Q: What does harmonic transition-state theory on optB88-vdW//rev-vdW-DF2 give for the reaction CH2CH* + O* → CH2C* + OH* on Ru(0001) (remark: the same calculation in rev-vdW-DF2 missed its lab check on barriers)?
A: The log₁₀(k_1/s⁻¹), forward step, per site with θ = 1 for each adsorbed reactant, T = 200 °C is 0.1, the log₁₀(k_1/s⁻¹), forward step, per site with θ = 1 for each adsorbed reactant, T = 300 °C is 2.4, the log₁₀(k_1/s⁻¹), forward step, per site with θ = 1 for each adsorbed reactant, T = 400 °C is 4.1 and the 300 °C reverse rate constant per site at unit coverages, log10(k/s⁻¹) is 3.8.

Task: estimate the scalar-relativistic LDA result for the phosphorus–tungsten neutral-atom pair in isolation (lowest-energy electronic solution found, vs. two non-interacting atoms) (remark: not checked against measurements; lacks spin-orbit coupling, which matters here).
Answer: interatomic potential at 1.5 Å 7.638 eV, interatomic potential at 1.6 Å 2.105 eV, interatomic potential at 1.8 Å -3.650 eV and interatomic potential at 2 Å -5.459 eV